With LDA, we obtain for FeNi5 [P-6m2] a net spin moment of 0.8 μB/atom.
Calculations on NaMnSb [P4/nmm, tetragonal] with PBEsol yield a net spin moment of 0.0 μB/atom.
Calculations on EuMg6In2 [P4/mmm, tetragonal] with PBEsol+U yield a net spin moment of 0.8 μB/atom.
With PBEsol, we obtain for Ti2VCN2 [Cm, monoclinic] a net spin moment of 0.0 μB/atom.
With PBEsol, we obtain for Cu2FeCl4 [I-42m] a net spin moment of 0.0 μB/atom.
Calculations on iron monoboride [Pnma, orthorhombic] (lattice parameters set to VB values) with PBEsol yield a net spin moment of 0.8 μB/atom. Experiment gives unstrained FeB (FeB type, Pnma) a saturation moment per atom of 0.56 μB (bulk magnetic measurements).
Calculations on LiSrCuCl5F [P1, triclinic] with r2SCAN yield a net spin moment of 0.2 μB/atom.
With LDA+SOC, we obtain for FeCo2PdN [P4/mmm, tetragonal] (sheared by +3.38% between the [110] and [001] axes) a net spin moment of 1.2 μB/atom.
Calculations on CaFeOSe [P2_1, monoclinic] with PBE0 yield a net spin moment of 0.0 μB/atom.
With HISS, we obtain for V3Hg [Pm-3n] a net spin moment of 1.5 μB/atom.
With r2SCAN, we obtain for Ba3VSe5 [I4/mcm] a net spin moment of 0.1 μB/atom.
With HSE06, we obtain for NaIrF6 [R-3, rhombohedral] (ε_[1-100] = -1.5%, uniaxial) a net spin moment of 0.2 μB/atom.
With MVS, we obtain for Fe9Sn2Si [Immm, orthorhombic] a net spin moment of 1.8 μB/atom.
Calculations on Cs2MoOCl5 [I4mm, tetragonal] with PBEsol yield a net spin moment of 0.1 μB/atom.
Calculations on Ba2V3O9 [P2_1, monoclinic] ((001)-plane biaxial strain: +1%) with r2SCAN+rVV10 yield a net spin moment of 0.1 μB/atom.
Calculations on YCuMnGe2 [I-4m2, tetragonal] (ε_[110] = +1.5%, uniaxial) with HISS yield a net spin moment of 0.8 μB/atom.